DFT results

Crystal	Case	Method	Remark	Quadrupole coupling constant CQ(²⁷Al) [MHz]	Atomic spin population (Voronoi partitioning) [electrons]
corundum (aluminium oxide)	complex formed by a substitutional fluorine impurity at the oxygen site and a substitutional yttrium impurity at the aluminum site (F_O–Y_Al), charge 0, spin 1/2, about C1 symmetry, nucleus: Al with 6 O at 1.77 to 2.00 Å, 3.6 Å from the atom with the most spin	PBEsol on HSE06 geometries	this charge is never the stable one	-7.44	0.007
wurtzite aluminium nitride	complex formed by a substitutional silicon impurity at the aluminum site and a substitutional titanium impurity at the aluminum site (Si_Al–Ti_Al), charge 0, spin 1, about C1 symmetry, nucleus: Al with 4 N at 1.85 to 1.91 Å, 2.95 Å from the atom with the most spin	PBEsol on HSE06 geometries	-	1.26	0.025